We ran a mean-field microkinetic model on optB88-vdW//rev-vdW-DF2 (worse than guessing on published processes) on thermal ALD of Ru on Ru(0001) using RuF₅ and HCHO (doses: 10 Pa for 2 s then 100 Pa for 10 s, with 5 s purges) (remark: this model missed its lab check; no growth of Ru, with solid C favoured; that may be false, as this functional puts deposition too far uphill) and found that its net Ru growth per cycle (400 °C) is 0.12 atoms/nm².
When thermal ALD of RuSi on Ru/Si-terminated CsCl-type RuSi(110) from Ru(Me-amd)2(CO)2, then Si3H8 (doses: 10 Pa for 2 s then 100 Pa for 10 s, with 5 s purges, Me-amd: N,N'-dimethylacetamidinate) is calculated with a mean-field microkinetic model on rev-vdW-DF2 (worse than guessing on published processes) (remark: this model missed its lab check; growth from the precursor alone may be false; the model has no sink for the precursor's carbon, so any that stays limits growth; no growth of RuSi, with solid Si3N4 favoured; that may be false, as this functional puts deposition too far uphill), the net Ru growth per cycle (200 °C) is 0.00 atoms/nm² and the net Si growth per cycle (200 °C) is 0.00 atoms/nm².